Crystal; Space group; System; Functional; Largest single-site spin moment (m_max) [μ_B]
LiFeHf2O6; R3, no. 146; -; TASK; 4.264
Cs4IrO4(010); C2/m, no. 12; 6.7 Å film; HSE06 hybrid DFT; 1.694
Cu4Ga3FeS8; C2; -; HSE06 hybrid DFT; 3.833
WTi2O6(10-10); P-31m, no. 162; 8.6 Å film; HSE06 hybrid DFT; 0.701